Computed values

According to r2SCAN+rVV10, monoclinic Ba₂Te₆Y₃ (C2/m, No. 12) has a states at Fermi level with spin-orbit coupling of 0.30 per eV per atom.